Computed values

Compound, Case, Functional, Remark, d_min(W_ads-Cu_surf) [Å], d_min(Cl_ads-Cu_surf) [Å], d_min(O_ads-Cu_surf) [Å], Largest change in W-Cl bond length on adsorption [Å], Largest change in W-O bond length on adsorption [Å]
WOCl4 on an otherwise clean Cu(111) surface, "molecular adsorption, coverage 1.14 nm⁻²", r2SCAN+rVV10, "partly dissociated, with a bond stretched by over 18%", 2.61, 2.37, 2.13, 0.491, 0.041